Computed values

| formula | symmetry | case | theory | result |
|---|---|---|---|---|
| CaZrP | P4/nmm | (100)-oriented surface, film 14.4 angstroms in thickness | r2SCAN | surface energy 1.3 J/m² |
| CsCl-type CoSi | Pm$\bar{3}$m | Zn$_{\mathrm{Si}}$, site fraction 1/16 | PBEsol+DMFT | largest lasting moment of a d shell in the paramagnet 0.273 μB; largest instantaneous moment of a d shell 1.321 μB |
| PtAu3 | C2/m | neutral H interstitial, 32-atom cell, Pt-rich | r2SCAN | defect formation energy 0.5 eV |
| Au3Ag2Sn2 | C2/m | - | PBEsol | shortest distance between two atoms 2.794 Å |